Simulation summary

We ran r2SCAN+rVV10 on IrBrCl₂ (#12) and found that its electron mass (at 10° from [101]) is 1.1 m_e, its electron mass (at 9° from [10−1]) is 2.6 m_e and its electron mass (along b) is 2.9 m_e.